Simulation summary

La-Rh-In compound La$_5$Rh$_3$In$_2$ in I2$_1$3, No. 199 | r2SCAN | volume: 26.6 Å3/atom
strontium ruthenium rhodium silicide (Sr$_2$RuRhSi$_2$) in P-4m2, No. 115 | r2SCAN | volume: 24.8 Å3/atom